Simulation summary

(Y, Sb) co-doped rutile TiO2 with 1 Y and 1 Sb on Ti sites in 16 formula units, stress-free Cm structure, most stable atomic arrangement found, ideal rutile cell setting (a ≤ b) | DFT-LDA (remark: the same calculation in r2SCAN+rVV10 missed its lab check; the rutile cell can't hold a distortion that may lower it; functionals disagree on how polar it is; the cell is polar, so this may be a frozen ferroelectric's response; undoped rutile TiO2 comes out much too soft) | soft-mode frequency along the a axis 26 1/cm | ω_soft (E ∥ b) 26 1/cm | soft-mode frequency (E ∥ c) 50 1/cm | proportion of the ionic dielectric response along a arising from the soft phonon 0.70 | relative weight of the soft mode in the phonon part of the permittivity (E ∥ b) 0.70 | relative weight of the soft mode in the phonon part of the permittivity (E ∥ c) 0.80
AlCTi2 in P6_3/mmc, hexagonal, interstitial N (N_i) diffusion, in the (001) plane, along the fastest direction, NH3 and H2 at 1 bar each, hypothetical dilute solid solution with no compound phases | r2SCAN+rVV10 + harmonic transition-state theory on rescaled r2SCAN geometries and vibrations (remark: not checked against measurements; reaching this path from the most stable site may cost more; beyond the dilute limit, so only a formal value) | log10 P (permeability in atoms/m/s, T = 100 °C) 17.0 | log10 P (permeability in atoms/m/s, T = 400 °C) 20.1 | log10 P (permeability in atoms/m/s, T = 800 °C) 21.8
a single Nb adatom at a B step (with a triangular microfacet) of Ir(111) | transition-state theory on r2SCAN+rVV10 (remark: this method missed its lab check on barriers; the program warned about an electronic state) | single-path rate of terrace migration by hopping at 25 °C 16000 s⁻¹ | single-path rate of terrace migration by hopping at 100 °C 730000 s⁻¹ | single-path rate of terrace migration by hopping at 250 °C 5.8e+07 s⁻¹ | single-path rate of terrace migration by hopping at 400 °C 6.5e+08 s⁻¹
cubic O3Y2, H_i-N_O pair, charge -1, spin 1/2, about C1 symmetry, nucleus: N with 1 H at 1.03 Å and 4 Y at 2.32 to 2.43 Å, part of the defect, 2.43 Å from the atom with the most spin | DD-PBE0 on HSE06 geometries (remark: this charge is never the stable one) | isotropic ¹⁴N hfcc 3.05 MHz | nitrogen-14 anisotropic hyperfine parameter (A∥ − a)/2 0.23 MHz | ¹⁴N nuclear quadrupole coupling constant 2.71 MHz | Voronoi atomic spin population ρ 0.005 electrons
diamond(111) with each topmost C atom bonded to one H atom, band of the C-H stretch of CH bonded to three C (16 modes per cell), cell covering 0.9 square nanometres | r2SCAN+rVV10 (remark: not checked against measurements) | I_IR per cell (E ⊥ surface) 240 km/mol
β-Si3N4(0001) with 6.0 NH2 and 6.0 NH per nm², etch step (*N)SiF3 + HCl(g) + NH3(g) → *NH + NH3(g) + SiClF3(g) (HCl breaking the last Si-N back bond, with NH3 as the proton's relay; once the site has reacted with 2 HF), 1.50 nm² cell | HSE06-D3(BJ)//r2SCAN+rVV10 with a CCSD(T) cluster correction (remark: not checked against measurements; a proton is already shared or passed in the adsorbed state) | total adsorption energy of the two co-adsorbed reactants (negative for exothermic adsorption) -1.43 eV
wurtzite AlN in P6_3mc, hexagonal, S_N-S_N pair, charge -1, spin 1/2, about Cs symmetry, nucleus: S with 4 Al at 2.21 to 2.37 Å, part of the defect, 3.35 Å from the atom with the most spin | PBEsol on HSE06 geometries | ³³S NQCC 2.85 MHz | Voronoi atomic spin population ρ 0.001 electrons
amorphous Ga-Zn-O with Ga:Zn = 5:1, O atom (bonded to 3 Ga at 1.85 to 1.89 Å) (the highest in coupling of 4 such), quenched sample no. 8, free of defects | HSE06 on r2SCAN geometries (remark: such values missed their lab check; a learned potential made the glass) | ¹⁷O quadrupolar coupling constant C_Q 6.06 MHz
rutile TiO2 in P42/mnm, Hg on Ti's site, charge -1, spin 1/2, about Ci symmetry, nucleus: O with 2 Ti at 1.89 to 1.90 Å and 1 Hg at 2.11 Å, 2.11 Å from the atom with the most spin, mean of 2 alike | r2SCAN on HSE06 geometries (remark: this charge is never the stable one; in a test radical the isotropic part was over 25% off the all-electron value) | ¹⁷O Fermi contact term -37.2 MHz | anisotropic part b of the ¹⁷O hyperfine interaction (A∥ = a_iso + 2b) -11.8 MHz
amorphous In-Zn oxide (In:Zn = 2:1), In atom (bonded to 5 O at 2.08 to 2.23 Å), defect-free, quenched sample 8 | r2SCAN meta-GGA (remark: such values missed their lab check, which had only other elements; a learned potential made the glass) | QCC C_Q for In-115 -153 MHz | EFG asymmetry parameter η 0.74
hydrogenated amorphous silicon carbide (SiC:H) with 42% H (modelled as Si40C44H60), reaction Si-H + HBr → Si-Br + H2 of one molecule with one Si-H bond, lowest found in a search over such bonds | r2SCAN on r2SCAN+rVV10 geometries (remark: barely checked against measurements; the glass is a bond-switching model; probably about 0.2 eV too low, to judge by coupled cluster on molecules) | energy of the transition state with respect to the separated reactants (free molecule and glass) 0.78 eV
an interstitial O2 molecule in amorphous Ga-Zn oxide (Ga:Zn = 1:5), mean over sites beside voids | r2SCAN meta-GGA (remark: a learned potential made the glass; not checked against measurements; it may sooner change its charge at most sites; a lower hop is often missed; one hop doesn't show how mobile it is) | minimum energy barrier for one O2 hop to another site at charge 0 1.59 eV
TiN in Fm-3m, open step along [11-2] on the Ti-ended (111) surface, unreconstructed, one layer high, from the vicinal (153) surface with terraces 4.5 Å wide, lowest-energy edge termination in PBEsol at midway chemical potentials, whose least coordinated atom is Ti with 3 neighbours, with 1 more N atom per period than the crystal and its terraces would have | DFT (PBEsol) (remark: such dipoles came out smaller than the few measured ones) | step dipole moment per repeat unit (positive when it reduces the work function) 1.001 D
(10-10)-oriented wurtzite ZnO with H adsorbed on its bare surface to an areal density of 11.9 nm⁻², simulation cell with a 1.34 nm² cross-section parallel to the surface | r2SCAN+rVV10 (remark: a rebuilt layer, which a real surface needn't reach) | vacuum level shift relative to the unmodified surface, referenced to the electrostatic potential deep in the slab -1.10 eV
(CH3)2NNH2* on CH3-precovered Ru(0001), 5.9 CH3 nm⁻², 1.02 nm² of surface per periodic cell | rev-vdW-DF2 | net atoms-in-molecules (AIM) charge of the adsorbate 0.08 e | ΔΦ (after minus before adsorption) -0.48 eV | highest harmonic vibrational frequency of the adsorbate 3311 1/cm
non-crystalline In–Ga–Zn oxide with [In]:[Ga]:[Zn] = 5:1:6, In atom (bonded to 6 O at 2.11 to 2.34 Å), quenched sample no. 5, free of defects | r2SCAN meta-GGA (remark: such values missed their lab check, which had only other elements; a learned potential made the glass) | QCC C_Q for In-115 188 MHz | EFG asymmetry parameter η 0.45